Computed values

formula & symmetry & experiment & method & result \\
\hline
Al2SbAs & I-42d & - & r2SCAN+rVV10 & mean linear expansion coefficient α at 100 K 0.9 ppm/K; mean linear expansion coefficient α at 200 K 3.5 ppm/K; mean linear expansion coefficient α at 300 K 4.5 ppm/K; mean linear expansion coefficient α at 400 K 5.0 ppm/K; mean linear expansion coefficient α at 500 K 5.2 ppm/K; mean linear expansion coefficient α at 700 K 5.4 ppm/K \\
tetragonal ZrO$_{2}$ & - & linear thermal expansion coefficient = 10.5 10⁻⁶/K (tetragonal, 273 to 1273 K) & r2SCAN meta-GGA & mean linear expansion coefficient α at 100 K 5.7 ppm/K; mean linear expansion coefficient α at 200 K 9.2 ppm/K; mean linear expansion coefficient α at 300 K 10.7 ppm/K; mean linear expansion coefficient α at 400 K 11.4 ppm/K; mean linear expansion coefficient α at 500 K 11.8 ppm/K; mean linear expansion coefficient α at 700 K 12.2 ppm/K \\
Ru$_{3}$W & P-6m2 & - & r2SCAN meta-GGA & mean linear expansion coefficient α at 100 K 4.6 ppm/K; mean linear expansion coefficient α at 200 K 6.4 ppm/K; mean linear expansion coefficient α at 300 K 6.9 ppm/K; mean linear expansion coefficient α at 400 K 7.1 ppm/K; mean linear expansion coefficient α at 500 K 7.2 ppm/K; mean linear expansion coefficient α at 700 K 7.4 ppm/K \\
Zn4TeSe3 & R3m & - & r2SCAN+rVV10 & mean linear expansion coefficient α at 100 K 3.9 ppm/K; mean linear expansion coefficient α at 200 K 6.8 ppm/K; mean linear expansion coefficient α at 300 K 7.6 ppm/K; mean linear expansion coefficient α at 400 K 7.9 ppm/K; mean linear expansion coefficient α at 500 K 8.0 ppm/K; mean linear expansion coefficient α at 700 K 8.1 ppm/K \\
Ti$_{2}$Ge$_{3}$Si & C222$_{1}$ & - & r2SCAN meta-GGA & mean linear expansion coefficient α at 100 K 6.7 ppm/K; mean linear expansion coefficient α at 200 K 10.6 ppm/K; mean linear expansion coefficient α at 300 K 11.8 ppm/K; mean linear expansion coefficient α at 400 K 12.2 ppm/K; mean linear expansion coefficient α at 500 K 12.5 ppm/K; mean linear expansion coefficient α at 700 K 12.7 ppm/K \\
zinc-blende BP & F-43m & - & r2SCAN meta-GGA & mean linear expansion coefficient α at 1000 K 5.9 ppm/K; mean linear expansion coefficient α at 1300 K 6.1 ppm/K \\
Be$_{2}$TeSe & I-42d & - & r2SCAN meta-GGA & mean linear expansion coefficient α at 100 K 2.5 ppm/K; mean linear expansion coefficient α at 200 K 6.0 ppm/K; mean linear expansion coefficient α at 300 K 8.1 ppm/K; mean linear expansion coefficient α at 400 K 9.1 ppm/K; mean linear expansion coefficient α at 500 K 9.7 ppm/K; mean linear expansion coefficient α at 700 K 10.2 ppm/K \\
chalcopyrite ZnSiAs$_{2}$ & I-42d & - & r2SCAN meta-GGA & mean linear expansion coefficient α at 100 K 2.7 ppm/K; mean linear expansion coefficient α at 200 K 5.5 ppm/K; mean linear expansion coefficient α at 300 K 6.5 ppm/K; mean linear expansion coefficient α at 400 K 7.0 ppm/K; mean linear expansion coefficient α at 500 K 7.2 ppm/K; mean linear expansion coefficient α at 700 K 7.4 ppm/K \\
orthorhombic Ba$_{2}$SiO$_{4}$ & Pnma & - & r2SCAN meta-GGA & mean linear expansion coefficient α at 100 K 11.5 ppm/K; mean linear expansion coefficient α at 200 K 14.2 ppm/K; mean linear expansion coefficient α at 300 K 15.1 ppm/K; mean linear expansion coefficient α at 400 K 15.6 ppm/K; mean linear expansion coefficient α at 500 K 15.9 ppm/K \\
perovskite RuCaO$_{3}$ & - & - & r2SCAN meta-GGA & mean linear expansion coefficient α at 100 K 3.0 ppm/K; mean linear expansion coefficient α at 200 K 6.8 ppm/K; mean linear expansion coefficient α at 300 K 8.6 ppm/K; mean linear expansion coefficient α at 400 K 9.5 ppm/K; mean linear expansion coefficient α at 500 K 10.0 ppm/K; mean linear expansion coefficient α at 700 K 10.5 ppm/K \\
CaAl$_{2}$O$_{7}$B$_{2}$ & R-3c & - & r2SCAN meta-GGA & mean linear expansion coefficient α at 1000 K 2.0 ppm/K; mean linear expansion coefficient α at 1300 K 2.2 ppm/K \\
HgCdTe2 & R3m & - & r2SCAN+rVV10 & mean linear expansion coefficient α at 1000 K 4.5 ppm/K; mean linear expansion coefficient α at 1300 K 4.5 ppm/K \\